When a (001) slab of MoPt2-type VNi2 (11.3 Å thin film) is calculated with PBE, the near-Fermi-level density of states (DOS, window half-width ≈ 0.2 eV) is 1.203 states/eV per atom. When an indium atom occupying a calcium lattice site in CaAgGaSb2 (P3m1, #156) (1 of 6 replaced) is calculated with PBEsol, the cell parameter a is 4.499 Å, the unit-cell edge length c is 7.412 Å, the doped-site bond distance d_avg, averaged over the 12 nearest neighbours is 3.477 Å and the volume change per atom is -0.464 %. When θ-CuGa2 is calculated with LDA, the near-Fermi-level density of states (DOS, window half-width ≈ 0.4 eV) is 0.240 states/eV per atom. When a (100) slab of IrPdGe (P4/nmm, #129) (9.7 Å thin film) is calculated with PBEsol, the work function is 5.02 eV. When a (0001) slab of trigonal Te (P3121, #152) (9.9 Å thin film) is calculated with PBE, the specific surface energy is 0.34 J/m2. When a (11-20) slab of HfNbCN (R3m, #160) (4.8 Å thin film) is calculated with PBEsol, the specific surface energy is 3.25 J/m2. We ran r²SCAN on a scandium atom occupying a hafnium lattice site in Hf2Ag (I4/mmm, #139) (with 5.56% scandium) and found that its cell parameter a is 3.198 Å, its unit-cell edge length c is 11.95 Å, its doped-site bond distance d_avg, averaged over the 12 nearest neighbours is 3.090 Å and its volume change per atom is 0.129 %. When rock salt HfN is calculated with PW91, the near-Fermi-level density of states (DOS, window half-width ≈ 0.4 eV) is 0.302 states/eV per atom. When a (010) film of PtNiSi2 (about 12 Å thick (on the ordered crystal's own axes), with Pd for the outermost Pt) is calculated with PBEsol, the calculated E_gap is 0.00 eV. When a neutral antimony monovacancy in Sr2SbCl (P3m1, #156) (supercell of 36 atoms) is calculated with WC (remark: doubtful: a missing or small moment may come from starting with too little spin, or none), the total magnetic moment per cell is 0.000 Bohr magnetons and the maximum site-projected spin moment is 0.000 Bohr magnetons. When a cadmium atom occupying an aluminum lattice site (site 3 of 4) in ordered AlSe0.75S0.25 (P3m1, #156) (1 of 16 replaced) is calculated with PET-OMat-S+D3(BJ) (machine-learned potential), the substitution energy E_sub is 1.16 eV. We ran SevenNet-l3i5 (machine-learned potential) on a (11-20) slab of IrAl3 (R-3m, #166) (4.3 Å thin film) and found that its specific surface energy is 1.34 J/m2. We ran PBEsol on a zinc atom occupying an aluminum lattice site in C15 CaAl2 (1 of 16 replaced) and found that its near-Fermi-level density of states (DOS, window half-width ≈ 0.4 eV) is 0.526 states/eV per atom. When a neutral selenium interstitial in ordered Sn0.5Si0.5SSe (Pm, #6) (supercell of 24 atoms) is calculated with PBE+D3(BJ), the maximum host-atom displacement Δr_max is 0.706 Å. We ran PBEsol on a (010) slab of K2BiSbTe4 (C2/m, #12) (6.7 Å thin film) and found that its calculated direct gap E_g,dir is 0.603 eV. When ordered Ge1.5Si1.5N4 (R-3m, #166) is calculated with PET-OMat-S (machine-learned potential), the formation enthalpy is -0.53 eV per atom.